Calculated properties

Q: What does LAK with a full core hole on r2SCAN geometries give for an O atom (neighbours Ga at 1.86 Å (which has 4 O), Ga at 1.88 Å (4 O), In at 2.18 Å (5 O)) in amorphous In-Ga-Zn oxide (In:Ga:Zn = 2:2:1) (defect-free, quenched sample 6, 1 eV broadening, energy scale calibrated to ZnO's measured peak) (remark: such values missed their lab check; a learned potential made the glass)?
A: The O K-edge XANES onset energy at σ = 0.25 Mb is 532.41 eV, the spectral centroid E_c of the oxygen K-edge absorption in the range 528 to 548 eV is 538.74 eV, the position of the 1st of 3 absorption peaks at the O K edge is 535.1 eV, the O K-edge absorption peak energy (2nd of 3 peaks) is 537.8 eV and the oxygen K-edge NEXAFS peak position (3rd peak out of 3) is 546.4 eV.

Task: estimate the r2SCAN+rVV10 on rescaled rev-vdW-DF2 geometries result for Ir in place of one Si atom 1.5 Å below the Si-terminated IrSi(011) surface (axes b < a < c) (remark: the same calculation in rev-vdW-DF2 missed its lab check on pure metals; a whole plane shifted sideways, so it may depend on the slab's size).
Answer: E_f(Ir_Si) with respect to solid Ir and Si 2.88 eV

Task: estimate the transition-state theory on r2SCAN+rVV10 result for the ligand transfer F* + SiFCl3 → Cl* + SiF2Cl2, which hands Cl to a top Hf atom (originally bonded to 5 F and 3 O) on F-terminated m-HfO₂(1̄11) (18.3 F nm⁻²) (A = 1.31 nm² per surface cell) (remark: this method missed its lab check on barriers; the barrier may be largely the molecule's release from another site; the products lie above the transition state; the starting site has a lower form; the surface is metastable, as it has a lower form).
Answer: base-10 logarithm of the forward rate per unoccupied site in s⁻¹, from the gas at 1 Torr, 150 °C -7.4, base-10 logarithm of the forward rate per unoccupied site in s⁻¹, from the gas at 1 Torr, 250 °C -6.0, base-10 logarithm of the forward rate per unoccupied site in s⁻¹, from the gas at 1 Torr, 350 °C -5.0, base-10 logarithm of the forward rate constant in s⁻¹ at 150 °C, with the adsorbed state as the initial state -1.9, base-10 logarithm of the forward rate constant in s⁻¹ at 250 °C, with the adsorbed state as the initial state 0.6 and base-10 logarithm of the forward rate constant in s⁻¹ at 350 °C, with the adsorbed state as the initial state 2.4

Q: What does r2SCAN give for osmium substituting for hafnium (Os(Hf)) in hafnium mononitride in Fm3̄m, cubic (remark: not checked against measurements)?
A: The Os impurity formation energy, referenced to bulk Os and bulk Hf is 5.43 eV.

Task: estimate the RPBE on r2SCAN geometries result for V migration by the vacancy mechanism in NbB2 in P6/mmm (on Nb's site, paired with a vacancy of Nb) (remark: the same calculation in r2SCAN missed its lab check).
Answer: diffusion activation energy at constant vacancy concentration 5.43 eV

Q: What does HSE06 give for dual cation-doped m-Hf₀.₅Zr₀.₅O₂ (P21/c) with Gd on 12.5% and Si on 6.25% of cation sites and charge-compensating vacancies on 3.12% of O sites (relaxed lattice parameters and positions (zero stress), one Hf₁₃Zr₁₃Gd₄Si₂O₆₂ SQS, no configurational averaging) (remark: not checked against measurements)?
A: The minimum pseudocubic lattice parameter is 5.206 Å, the median of the three pseudocubic lattice parameters is 5.246 Å and the largest pseudocubic lattice parameter is 5.332 Å.

Task: estimate the r2SCAN result for As segregated at the Σ7 (213̄0)[0001] symmetric tilt grain boundary in hcp Ru (replacing the most tightly squeezed ruthenium atom, one solute atom for every 0.61 nm²) (remark: this method missed its lab check).
Answer: segregation energy relative to a substitutional site in bulk Ru (negative = favorable segregation) -1.56 eV

Task: estimate the ωB97M-V/SMD//B3LYP-D4 result for the intermediate in the aqueous oxidation of the Si-H bond of Si(SiH3)3-H (a cluster model of silicon) by HO2⁻ (2 further explicit waters, etchant at 1 mol/L, multistep oxidation; at this point: adduct).
Answer: Wiberg bond index of the Si–H bond to the leaving group 0.69, IAO atomic charge at the Si centre 0.27 e, IAO charge on the leaving H -0.29 e and Si–O Wiberg index for the newly created bond 0.36